NbTaNa<sub>2</sub>O<sub>6</sub> [#148]
functional: GGA-PBEsol
remark: doubtful
directionally averaged hole effective mass (harmonic mean): 3.086 m_e

Ca<sub>3</sub>SiSe [#74], (001) biaxial strain, ε = -1%
functional: HSE06@PBE
calculated bandgap: 0.97 eV